DFT results

compound & symmetry & system & method & result \\
\hline
ZrFeP & #189 & - & DFT-r2SCAN & density of electronic states at ε$_{F}$ 0.33 per eV per atom \\
In$_{3}$Ga$_{9}$Sn$_{2}$ & #71 & - & DFT-r2SCAN & closest Ga–Ga contact distance 2.53 angstrom; d$_{NN}$(Ga–Sn) 2.90 angstrom; d$_{NN}$(In–Ga) 3.14 angstrom \\
Ta3Ni2Si & Fd-3m & - & DFT-r2SCAN & V$_{zz}$(Ta) -22.7 ×10²¹ V/m²; Ta quadrupolar asymmetry parameter η$_{Q}$ 0.04; absolute value of the nuclear quadrupole coupling constant of tantalum 1743 MHz; position of the highest-frequency peak in the tantalum NQR spectrum 373 MHz; V$_{zz}$(Ni) -0.85 ×10²¹ V/m²; Ni quadrupolar asymmetry parameter η$_{Q}$ 0.00 \\
LiNpBr$_{4}$ & #74 & - & r2SCAN+rVV10 & c-axis hole mass m$_{h}$,c 17 m_0; hole effective mass along [010] 21 m_0; effective hole mass parallel to a 34 m_0 \\
La$_{3}$Zn$_{4}$In$_{4}$ & #71 & - & DFT-r2SCAN & N_5d(E$_{F}$) of La in states/(eV·La atom) 0.99; N_4f(E$_{F}$) of La in states/(eV·La atom) 0.072; N_3d(E$_{F}$) of Zn in states/(eV·Zn atom) 0.011; N_5s(E$_{F}$) of In in states/(eV·In atom) 0.037; N_5p(E$_{F}$) of In in states/(eV·In atom) 0.30 \\
Ni$_{4}$CdP$_{3}$ & #44 & - & DFT-r2SCAN & number of 3d electrons per nickel atom in filled states 8.8; E$_{F}$-referenced center of mass of the occupied Ni 3d partial DOS -2.72 eV; number of 4d electrons per cadmium atom in filled states 10; E$_{F}$-referenced center of mass of the occupied Cd 4d partial DOS -9.37 eV; number of 3p electrons per phosphorus atom in filled states 3.9; E$_{F}$-referenced center of mass of the occupied P 3p partial DOS -4.97 eV \\
HfMn6GaGe5 & P6mm & - & DFT-r2SCAN & formation energy from the elements -0.25 eV/atom \\
BaPtSn$_{4}$ & #63 & 119Sn Mössbauer resonance & DFT-r2SCAN & mean isomer shift δ with respect to CaSnO$_{3}$ or SnO$_{2}$ 2.41 mm/s \\
GaCrTi$_{3}$Se$_{8}$ & #160 & - & DFT-r2SCAN & band center ε_3d − E$_{VBM}$ of occupied Ti states -2.41 eV; number of 4p electrons per selenium atom in filled states 4.5; band center ε_4p − E$_{VBM}$ of occupied Se states -3.13 eV \\
Sr$_{2}$CaMg$_{9}$ & #166 & - & DFT-r2SCAN & formation energy from the elements -0.06 eV/atom \\
Ac$_{2}$FeInO$_{6}$ & #12 & - & DFT-HSE06 & magnitude of the largest Fe magnetic moment within atomic spheres 4.04 μ_B \\
FeAuSb$_{4}$ & #14 & - & DFT-r2SCAN & N_3d(E$_{F}$) of Fe in states/(eV·Fe atom) 0.83; N_5d(E$_{F}$) of Au in states/(eV·Au atom) 0.070; N_5s(E$_{F}$) of Sb in states/(eV·Sb atom) 0.025; N_5p(E$_{F}$) of Sb in states/(eV·Sb atom) 0.31 \\